First-principles data

InCdBiBr2Cl4 in C2, No. 5 / DFT-r2SCAN / formation enthalpy: -1.13 eV per atom
ZrZn5Ga in P4/mmm, No. 123 / r2SCAN+SOC / formation enthalpy: -0.03 eV per atom
Pd2Cl5F3 in Cm, No. 8 / r2SCAN+SOC / formation enthalpy: -0.77 eV per atom
BiAlO3 in Amm2 / LAK (remark: doubtful: it includes the strain energy of another functional's geometry) / formation enthalpy: -2.27 eV per atom
Zr4Ga2CN in P-3m1, No. 164 / DFT-PBEsol / formation enthalpy: -1.05 eV per atom
Ag2ZnSiS2Se2 in Fmm2, No. 42 / rev-vdW-DF2 (remark: doubtful: it includes the strain energy of another functional's geometry) / formation enthalpy: -0.42 eV per atom
B3Al2P2Sb3 in R3m, No. 160 / DFT-PBEsol / formation enthalpy: 0.01 eV per atom
Ga7NP6 in R3m, No. 160 / DFT-HSE06 (remark: doubtful: it includes the strain energy of another functional's geometry) / formation enthalpy: -0.40 eV per atom